DFT results

Compound & Space group & Method & Lowest optical phonon at the zone centre (negative if imaginary) [cm⁻¹] \\
\hline
NaCuGa$_{2}$O$_{4}$ & P$\bar{6}$m2 & GGA-PBEsol & -133.8 \\